Nb2WS4Se2 (Cm), sheet, 1 layer by r²SCAN+D3(BJ) => cleaving energy 0.47 J/m^2
Lu5Si3 (P63/mcm), neutral Si vacancy, 32-atom cell by HLE17 => DOS within ~0.4 eV of EF 0.532 states/eV per atom
monoclinic Ag2Te2Se (No. 12), (100) slab, 6.9 Å film by DFT-PBEsol => average nearest-neighbour interatomic distance 2.615 Å, separation of the film's two opposite outermost atomic planes 5.237 Å, shortest interatomic distance d_min 2.545 Å
tetragonal ScAg4 (No. 87), (110) slab, 13.8 Å film by SevenNet-0 (machine-learned potential) => surface energy γ 1.05 J/m^2
V5S8 (C2/m), Lu substituting for V (site 3 of 3), 1 in 10 by BEEF-vdW (remark: doubtful: it includes the strain energy of another functional's geometry) => substitution energy E_sub -1.44 eV
post-perovskite magnesium metagermanate (No. 63), C_O center (4-fold site), 1 in 30 by DFT-PBEsol => substitution energy E_sub 8.45 eV
tetragonal Sc2SbTe (No. 123) by PET-OMAD-S (machine-learned potential) => incompressibility 70 GPa
orthorhombic MoPt2SiGe2 (No. 26) by DFT-PBEsol => Debye temperature ΘD from the average sound velocity 360.5 K
orthorhombic Cd2SeTe (No. 31), (100) slab, 8.9 Å film by HSE06@PBE => calculated Eg (direct) 2.067 eV
monoclinic InAl5Te3Se3 (No. 8) by rev-vdW-DF2 => volume 29.2 Å^3/atom
Ga2TeS, neutral V_S center in a sheet, 32-atom cell, from the pure elements by N12 (remark: doubtful: it includes the strain energy of another functional's geometry) => ΔEf 2.66 eV
monoclinic Nb5CrCN5 (No. 6) by DFT-HSE06 (remark: not the ground state) => DOS within ~0.4 eV of EF 0.297 states/eV per atom, near-EF spin polarization 5.45 %, largest local magnetic moment (spin contribution) 2.845 μ_B
tetragonal Zr4CoPd (No. 124), (101) slab, 8.3 Å film by DFT-HSE06 => calculated band gap Eg 0.00 eV
monoclinic Zr2NiS4 (No. 8), (010) slab, 5.5 Å film by DFT-r2SCAN => surface energy γ 1.06 J/m^2
tetragonal MgSc2Si2 (No. 127), Mn_Sc center, 1 in 12 by mBEEF => DOS within ~0.4 eV of EF 0.371 states/eV per atom, near-EF spin polarization 8.72 %, M_tot per cell 3.792 μ_B, largest local magnetic moment (spin contribution) 4.004 μ_B
triclinic BeHg3S4 (No. 1), Al_Hg center (site 3 of 3), 1 in 12 by DFT-PBEsol (remark: doubtful: it relaxed to a cell whose proportions differ from the given one's by over 8%) => substitution energy E_sub -1.69 eV